Simulation summary

Fm-3m MgO(100) on Cmc21 Al4CO4(010); r²SCAN+rVV10 with HSE06 band edges; valence band step from Al4CO4 to MgO 0.531 eV; conduction band step from Al4CO4 to MgO 2.01 eV
trigonal lanthanum oxide (01-11) with a cubic carbon(100) overlayer, coincidence cell 2; r²SCAN+rVV10; ideal work of separation (W_sep) 2.70 J m⁻²; shortest distance across the interface 1.26 Å
cubic aluminum antimonide (110) with a titanium dioxide (101) (I41/amd) overlayer; r²SCAN+rVV10; ideal work of separation (W_sep) 0.855 J m⁻²; shortest distance across the interface 1.75 Å; potential step due to the interface dipole 0.670 eV
Pnma Sr2Si(001) on Fm-3m RbF(100); r²SCAN+rVV10; ideal work of separation (W_sep) 0.391 J m⁻²; shortest distance across the interface 2.47 Å; potential step due to the interface dipole 2.45 eV